Calculated properties

Sc4SbTe3 [I4/mmm], (100) surface, 5.8 Å film
functional: DFT (PBEsol)
remark: doubtful
density of states within about 0.2 eV of the Fermi energy: 0.687 states/eV per atom

Au₂Al [Fm3̄m]
functional: HSE06 hybrid DFT
density of states within about 0.2 eV of the Fermi energy: 0.292 states/eV per atom
average band velocity magnitude at E_F: 15.06 10⁵ m/s

ZrTi₂Mn [P4/mmm]
functional: HSEsol
density of states within about 0.2 eV of the Fermi energy: 0.764 states/eV per atom
average band velocity magnitude at E_F: 3.126 10⁵ m/s

WAu [Pm3̄m], (110) facet, 18.1 Å thick film
functional: optB88-vdW
density of states within about 0.2 eV of the Fermi energy: 1.035 states/eV per atom

BaIr2Sn2 [Fddd]
functional: HSE06 hybrid DFT
density of states within about 0.2 eV of the Fermi energy: 0.450 states/eV per atom

HfRh₃Ge₂ [P6₃/mmc], (101̄0) facet, 11.0 Å thick film
functional: r2SCAN+SOC
density of states within about 0.2 eV of the Fermi energy: 0.368 states/eV per atom

Rh₇Co₂ [P3̄1m], (101̄0) facet, 7.9 Å thick film
functional: r2SCAN meta-GGA
remark: not the ground state
density of states within about 0.2 eV of the Fermi energy: 1.219 states/eV per atom
near-E_F spin polarization: -0.89 %
maximum local spin moment: 2.303 μB

WPd4Au [Pmmm], (110) surface, 4.5 Å film
functional: MS-PBEl
remark: doubtful: the average over energy may be far from the value at the Fermi level itself, and can even change the other way
density of states within about 0.2 eV of the Fermi energy: 0.617 states/eV per atom

RhAl₈ [I4/mmm], (100) facet, 8.4 Å thick film
functional: rev-vdW-DF2
density of states within about 0.2 eV of the Fermi energy: 0.400 states/eV per atom

TiNbNi2Zn2 [P-3m1]
functional: r2SCAN meta-GGA
density of states within about 0.2 eV of the Fermi energy: 0.420 states/eV per atom

Ba₂Mg₆In [C2/m]
functional: HSE06 hybrid DFT
remark: doubtful
density of states within about 0.2 eV of the Fermi energy: 0.468 states/eV per atom

PoSe₃ [Im3̄m]
functional: HSE06 hybrid DFT
density of states within about 0.2 eV of the Fermi energy: 0.509 states/eV per atom
average band velocity magnitude at E_F: 14.42 10⁵ m/s

Sc₂RuZn₂ [I4/mmm], (110) facet, 4.5 Å thick film
functional: BEEF-vdW
remark: doubtful
density of states within about 0.2 eV of the Fermi energy: 0.739 states/eV per atom

ZrPd2Cu [Pmmn], (001) surface, 9.7 Å film
functional: DFT (PBEsol)
density of states within about 0.2 eV of the Fermi energy: 0.566 states/eV per atom

PdAu₂Cu₂Zn₂ [C2/m], (001) facet, 6.3 Å thick film
functional: DFT (PBEsol)
density of states within about 0.2 eV of the Fermi energy: 0.372 states/eV per atom

Y3RuAl3Sn2 [P-62m], (10-10) surface, 18.6 Å film
functional: r2SCAN+SOC
density of states within about 0.2 eV of the Fermi energy: 0.402 states/eV per atom

Pt4Ag [R-3m], (10-11) surface, 9.5 Å film
functional: r2SCAN meta-GGA
density of states within about 0.2 eV of the Fermi energy: 1.263 states/eV per atom

CaPtGa₂ [Cmcm], (001) facet, 3.5 Å thick film
functional: DFT (PBEsol)
density of states within about 0.2 eV of the Fermi energy: 0.804 states/eV per atom

CaHgSn [P63mc]
functional: BEEF-vdW
density of states within about 0.2 eV of the Fermi energy: 0.158 states/eV per atom

Zr₂Co₂Al [P4/mbm], (100) facet, 10.3 Å thick film
functional: SOGGA
density of states within about 0.2 eV of the Fermi energy: 0.847 states/eV per atom

CoCu₂Al₈ [C2/m], (001) facet, 5.0 Å thick film
functional: DFT (PBEsol)
density of states within about 0.2 eV of the Fermi energy: 0.399 states/eV per atom

ScFeSi [P4/nmm], (100) facet, 7.8 Å thick film
functional: HSE06 hybrid DFT
density of states within about 0.2 eV of the Fermi energy: 0.319 states/eV per atom
near-E_F spin polarization: 3.87 %
maximum local spin moment: 2.359 μB

Au₅Ag₂ [C2/c], (001) facet, 14.9 Å thick film
functional: r2SCAN meta-GGA
density of states within about 0.2 eV of the Fermi energy: 0.249 states/eV per atom

MgHfAs₂ [R3̄m]
functional: r2SCAN+D3(BJ)
density of states within about 0.2 eV of the Fermi energy: 0.147 states/eV per atom